First-principles data

Formula & Space group & Case & Method & Result \\
\hline
NdPt & Pnma & (100) surface, ending in Nd over Pt & r2SCAN & outward displacement of the outermost Nd atoms relative to the slab centre -0.16 Å \\
Mn$_2$YGe$_2$ & I4/mmm & (101) surface, terminated by Ge over Mn & r2SCAN & outward displacement of the outermost Ge atoms relative to the slab centre -0.05 Å \\
Ba6Ga5N & R-3c & (10-11) surface, ending in half a plane of N over Ga & r2SCAN & outward displacement of the outermost N atoms relative to the slab centre -0.14 Å \\
MnNi$_{4}$ & #87 & (101) surface, terminated by half a layer of Mn over Ni & r2SCAN & outward displacement of the outermost Mn atoms relative to the slab centre 0.00 Å \\
Ba$_{2}$Sr$_{2}$Bi$_{2}$O & #139 & (100) surface, terminated by Ba$_{2}$Sr$_{2}$Bi$_{2}$O over Ba$_{2}$Sr$_{2}$Bi$_{2}$O & r2SCAN+rVV10 & outward displacement of the outermost O atoms relative to the slab centre -0.12 Å; outward displacement of the outermost Bi atoms relative to the slab centre -0.07 Å; outward displacement of the outermost Ba atoms relative to the slab centre -0.15 Å \\
Sc$_{2}$CF$_{2}$ & #166 & (0001) surface, terminated by F over Sc & r2SCAN+rVV10 & outward displacement of the outermost F atoms relative to the slab centre 0.00 Å \\
SrVN$_{2}$ & #14 & (110) surface, terminated by half a layer of V$_{2}$N$_{4}$ over SrV & r2SCAN & outward displacement of the outermost V atoms relative to the slab centre -0.25 Å \\
Bi$_{3}$O$_{2}$S$_{3}$ & #139 & (118) surface, terminated by S over Bi, Bi and O$_{2}$S$_{2}$ & r2SCAN+rVV10 & outward displacement of the outermost S atoms relative to the slab centre -0.10 Å \\
CaAgP & #189 & (10$\bar{1}$0) surface, terminated by half a layer of CaAgP over Ag & r2SCAN & outward displacement of the outermost Ca atoms relative to the slab centre -0.07 Å; outward displacement of the outermost Ag atoms relative to the slab centre -0.37 Å; outward displacement of the outermost P atoms relative to the slab centre 0.01 Å \\
Ba$_{2}$NiWO$_{6}$ & #225 & (100) surface, terminated by half a layer of Ba over O & r2SCAN+U & outward displacement of the outermost Ba atoms relative to the slab centre -0.23 Å \\
BeSnAsP & #24 & (001) surface, terminated by half a layer of As over BeSn & r2SCAN & outward displacement of the outermost As atoms relative to the slab centre 0.02 Å \\
Ba$_{3}$Pt$_{4}$In$_{4}$ & #71 & (011) surface, terminated by Ba over In and Pt & r2SCAN & outward displacement of the outermost Ba atoms relative to the slab centre 0.05 Å \\
La$_{2}$Co$_{2}$Ga$_{2}$C & #12 & (100) surface, terminated by half a layer of C over La & r2SCAN & outward displacement of the outermost C atoms relative to the slab centre -1.11 Å \\
LiGaAs2O7 & C2 & (001) surface, ending in half a plane of LiGa over O & r2SCAN & outward displacement of the outermost Li atoms relative to the slab centre -0.71 Å; outward displacement of the outermost Ga atoms relative to the slab centre -1.74 Å \\
Gd2BiO2 & I4/mmm & (101) surface, ending in Gd over O & r2SCAN & outward displacement of the outermost Gd atoms relative to the slab centre -0.22 Å \\
Hf3Si & Pm-3m & (111) surface, ending in Hf3Si over Hf3Si & r2SCAN & outward displacement of the outermost Hf atoms relative to the slab centre -0.07 Å; outward displacement of the outermost Si atoms relative to the slab centre -0.05 Å \\
Nb$_{4}$FeSi & #124 & (100) surface, terminated by half a layer of Si over Nb & r2SCAN & outward displacement of the outermost Si atoms relative to the slab centre -0.13 Å \\
pyrite-type ZnS$_{2}$ & - & (110) surface, terminated by S over Zn$_{2}$S$_{2}$ & r2SCAN & outward displacement of the outermost S atoms relative to the slab centre 0.11 Å \\
SrZn$_{2}$F$_{6}$ & #162 & (10$\bar{1}$0) surface, terminated by 2 F over Zn & r2SCAN & outward displacement of the outermost F atoms relative to the slab centre 0.04 Å \\
GdScS$_{3}$ & #62 & (100) surface, terminated by 2 S over Gd & r2SCAN & outward displacement of the outermost S atoms relative to the slab centre -0.20 Å \\
Mg$_{2}$PdO$_{4}$ & #65 & (010) surface, terminated by half a layer of PdO$_{2}$ over O & r2SCAN & outward displacement of the outermost O atoms relative to the slab centre -0.06 Å; outward displacement of the outermost Pd atoms relative to the slab centre -0.03 Å \\
MgSiP$_{2}$ & #33 & (110) surface, terminated by MgP over Mg & r2SCAN & outward displacement of the outermost P atoms relative to the slab centre 0.22 Å; outward displacement of the outermost Mg atoms relative to the slab centre -0.25 Å \\
γ-CuMoO$_{4}$ & - & (01$\bar{1}$) surface, terminated by 3 O over 3 Mo & r2SCAN & outward displacement of the outermost O atoms relative to the slab centre 0.03 Å \\
Pd2Ag & I4/mmm & (101) surface, ending in Pd over Ag & r2SCAN & outward displacement of the outermost Pd atoms relative to the slab centre -0.15 Å \\
delta-Y$_{2}$Si$_{2}$O$_{7}$ & #62 & (100) surface, terminated by 2 O over Si & r2SCAN & outward displacement of the outermost O atoms relative to the slab centre -0.12 Å \\
Y$_{2}$O$_{2}$(O$_{2}$) & #12 & (11$\bar{1}$) surface, terminated by O over O and Y & r2SCAN & outward displacement of the outermost O atoms relative to the slab centre -0.13 Å \\
TaSi$_{2}$ & #139 & (110) surface, terminated by TaSi$_{2}$ over TaSi$_{2}$ & r2SCAN & outward displacement of the outermost Ta atoms relative to the slab centre -0.03 Å; outward displacement of the outermost Si atoms relative to the slab centre -0.04 Å \\
LaAgTeS & #166 & (10$\bar{1}$7) surface, terminated by Ag over La & r2SCAN+rVV10 & outward displacement of the outermost Ag atoms relative to the slab centre -1.21 Å \\
Y$_{5}$AlTe$_{4}$ & #87 & (110) surface, terminated by Te over Y and Te & r2SCAN+rVV10 & outward displacement of the outermost Te atoms relative to the slab centre 0.16 Å \\
LaIr$_{4}$B$_{4}$ & #86 & (100) surface, terminated by half a layer of La over Ir & r2SCAN & outward displacement of the outermost La atoms relative to the slab centre -0.26 Å \\
CaNb(PO4)2 & C2/m & (001) surface, ending in half a plane of Ca over O & r2SCAN & outward displacement of the outermost Ca atoms relative to the slab centre -0.35 Å \\
ordered Zr$_{0.125}$Ti$_{0.875}$N & #225 & (110) surface, terminated by half a layer of Ti$_{4}$N$_{4}$ over ZrTi$_{3}$N$_{4}$ & r2SCAN & outward displacement of the outermost N atoms relative to the slab centre -0.15 Å; outward displacement of the outermost Ti atoms relative to the slab centre -0.27 Å \\